- CGeSi3 (space group #8): PBEsol lattice constant a 18.57 Å, cell length b 3.545 Å, c 5.097 Å, crystallographic density Dx 3.475 g cm⁻³, average distance from each atom to its closest neighbor 2.065 Å, β (conventional cell) 105.9 °
- Se5Te (space group #1), substitutional Br on the Se site (site 5 of 5), with 20% bromine: PBEsol lattice constant a 4.283 Å, cell length b 6.656 Å, c 6.747 Å, mean dopant-site bond length (CN = 2) 2.935 Å, ΔV_atom/V_atom 6.405 %
- ScVSi2S2 (space group P4mm): PBE lattice constant a 3.451 Å, c 7.777 Å
- IK (space group #225): PBE lattice constant a 7.187 Å, crystallographic density Dx 2.970 g cm⁻³, average distance from each atom to its closest neighbor 3.594 Å, shortest interatomic contact 3.594 Å; vs experiment: a = 7.066 Å, density = 3.12 g/cm³ (cubic, 298 K)
- HfO4Zr (space group #4): PBEsol lattice constant a 5.034 Å, cell length b 5.055 Å, c 5.240 Å, crystallographic density Dx 8.311 g cm⁻³, average distance from each atom to its closest neighbor 2.064 Å, β (conventional cell) 90.02 °
- Pb2SeTe (space group #166), substitutional Cd on the Pb site, 1 in every 14 substituted: PBEsol lattice constant a 4.414 Å, c 21.59 Å, mean dopant-site bond length (CN = 6) 2.978 Å, ΔV_atom/V_atom -1.433 %
- MoS2Se2W (space group #187): rev-vdW-DF2 lattice constant a 3.231 Å, c 12.73 Å, crystallographic density Dx 7.238 g cm⁻³, average distance from each atom to its closest neighbor 2.478 Å, mean bond length at the W site for 6-fold coordination 2.430 Å
- AsBrZn2 (space group #160): LDA lattice constant a 4.050 Å, c 19.86 Å, crystallographic density Dx 5.044 g cm⁻³, average distance from each atom to its closest neighbor 2.396 Å, shortest interatomic contact 2.311 Å
- AsGa3PSb (space group #44): PBEsol lattice constant a 4.057 Å, cell length b 4.058 Å, c 17.20 Å, crystallographic density Dx 5.124 g cm⁻³, average distance from each atom to its closest neighbor 2.455 Å, shortest interatomic contact 2.406 Å
- LaTaN2O (space group Fmmm): PBEsol lattice constant a 7.855 Å, cell length b 7.974 Å, c 8.252 Å
- Ga3SbAs2 (space group P3m1), Pb substituting for Ga (next to 3 As and 1 Sb), 3.7% Pb: PBE lattice constant a 4.216 Å, c 10.29 Å, mean dopant-site bond length (CN = 4) 2.804 Å, ΔV_atom/V_atom 1.622 %
- AsBaFe2P (space group #107): PBE lattice constant a 3.888 Å, c 12.56 Å, crystallographic density Dx 6.209 g cm⁻³, average distance from each atom to its closest neighbor 2.463 Å, shortest interatomic contact 2.201 Å
- Hf2Au (space group I4/mmm), Nb substituting for Hf, 10% Nb: PBE lattice constant a 3.245 Å, c 11.65 Å, mean dopant-site bond length (CN = 12) 3.084 Å, ΔV_atom/V_atom -0.963 %
- cubic SrHfO3 (space group Pm-3m): PBE lattice constant a 4.138 Å, crystallographic density Dx 7.359 g cm⁻³, average distance from each atom to its closest neighbor 2.241 Å, mean bond length at the Hf site for 6-fold coordination 2.069 Å; vs experiment: a = 4.08 Å (E2_1 (perovskite type)); SrHfO3 (perovskite): density = 7.74 g/cm³ (from unit-cell volume)
- Br3Ru (space group #193), substitutional Cl on the Br site, 1 in every 18 substituted: PBE+D3(BJ) lattice constant a 6.392 Å, c 5.822 Å, mean dopant-site bond length (CN = 2) 2.370 Å, ΔV_atom/V_atom -0.663 %
- Te2Ti (space group #227): PBEsol lattice constant a 10.80 Å, crystallographic density Dx 6.399 g cm⁻³, average distance from each atom to its closest neighbor 2.749 Å, shortest interatomic contact 2.749 Å; vs experiment: Te2Ti (P-3m1): density = 6.24 g/cm³